Simulation summary

With PBE0-D3(BJ) on r2SCAN+rVV10 geometries, we obtain for the reaction Zn-O + CH3OH → Zn-OCH3 + H-O of one molecule with one Zn-O bond in amorphous InGaZnO4 (at one 1.99 Å bond picked as typical, with the attacked Zn bonded to 5 O, and the leaving O to 3 Zn and 1 Ga at angles of 101°, 105° and 132° to the bond) (remark: a learned potential made the glass) a theoretical band gap at Γ of the host cell before the molecule is added of 3.42 eV, a theoretical supercell band gap at Γ with the unreacted molecule nearby of 3.39 eV and a theoretical band gap Eg of the simulation cell (Γ point, product) of 3.12 eV. Calculations on the reaction B-O + HBr → B-Br + H-O of one molecule with one B-O bond in BPSG (Si₂₈B₆P₄O₇₅ model, Si:B:P = 14:3:2) (at one 1.37 Å bond of the attacked BO3 unit, selected for low transition-state energy, the leaving O bridging 1 B and 1 Si at an angle of 118°) with r2SCAN+rVV10 (remark: the glass is a bond-switching model) yield a theoretical band gap at Γ of the host cell before the molecule is added of 5.71 eV and a theoretical supercell band gap at Γ with the unreacted molecule nearby of 5.67 eV. Calculations on the reaction La-O + HBr → La-Br + H-O of one molecule with one La-O bond in La₂Si₂O₇ glass (for cleavage of one typical La–O bond of length 2.64 Å, La center bound to 8 O, departing O bound to 1 Si and 3 La, angles at O of 94°, 98° and 113° to the bond) with PBE0-D3(BJ) on r2SCAN+rVV10 geometries (remark: a learned potential made the glass) yield a theoretical band gap at Γ of the host cell before the molecule is added of 6.96 eV. With PBE0-D3(BJ) on r2SCAN+rVV10 geometries, we obtain for the reaction Si-Si + H2S → Si-SH + H-Si of one molecule with one Si-Si bond in amorphous SiC:H with a hydrogen content of 42 at.% (simulation cell Si₄₀C₄₄H₆₀) (scission of a representative 2.47 Å Si–Si bond, attacked end attached to 3 C and 1 Si, leaving end to 3 C and 1 Si at 101°, 110° and 119° relative to the scissile bond) (remark: the glass is a bond-switching model) a theoretical band gap at Γ of the host cell before the molecule is added of 4.67 eV, a theoretical supercell band gap at Γ with the unreacted molecule nearby of 4.54 eV, a theoretical transition-state band gap at Γ of 3.98 eV and a theoretical band gap Eg of the simulation cell (Γ point, product) of 4.77 eV. With PBE0-D3(BJ) on r2SCAN+rVV10 geometries, we obtain for the reaction Mg-O + H2 → Mg-H + H-O of one molecule with one Mg-O bond in MgSiO₃ glass (at one representative 2.21 Å Mg–O bond, attacked Mg coordinated by 5 O, leaving O by 2 Si and 1 Mg at 90° and 120° to that bond) (remark: a learned potential made the glass; the highest of 2 saddles) a theoretical transition-state band gap at Γ of 4.65 eV. With PBE0-D3(BJ) on r2SCAN+rVV10 geometries, we obtain for the reaction Si-C + HCl → Si-Cl + H-C of one molecule with one Si-C bond in amorphous silicon oxycarbide with 9% C and no H (modelled as Si42C10O64) (at one 1.88 Å bond picked for a low product, with the attacked Si bonded to 3 O and 1 C, and the leaving C to 4 Si at angles of 108°, 110° and 128° to the bond) (remark: the glass is a bond-switching model) a theoretical band gap at Γ of the host cell before the molecule is added of 6.84 eV, a theoretical supercell band gap at Γ with the unreacted molecule nearby of 6.84 eV and a theoretical band gap Eg of the simulation cell (Γ point, product) of 6.80 eV. Calculations on the reaction Ge-Se + H2O → Ge-OH + H-Se of one molecule with one Ge-Se bond in GeSe₂ glass (site selected as typical, Ge–Se distance 2.39 Å, first shell of 4 Se for the attacked Ge and 2 Ge for the leaving Se, Ge–Se–Ge = 78°) with PBE0-D3(BJ) on r2SCAN+rVV10 geometries (remark: a learned potential made the glass; the highest of 2 saddles) yield a theoretical transition-state band gap at Γ of 2.34 eV. Calculations on the reaction W-O + NH3 → W-NH2 + H-O of one molecule with one W-O bond in WO₃ glass (site selected as typical, W–O distance 1.93 Å, first shell of 6 O for the attacked W and 2 W for the leaving O, W–O–W = 109°) with PBE0-D3(BJ) on r2SCAN+rVV10 geometries (remark: a learned potential made the glass; its cells are open ones, with large voids) yield a theoretical band gap at Γ of the host cell before the molecule is added of 4.51 eV and a theoretical supercell band gap at Γ with the unreacted molecule nearby of 4.62 eV.